{"formula": "ordered NaTa0.5Nb0.5O3", "sg": "P4/mmm, tetragonal", "case": "under uniaxial strain of +3.6% in the [110] direction, other dimensions fixed", "xc": "LDA", "σ (uniaxial, tension positive) [GPa]": 11.88}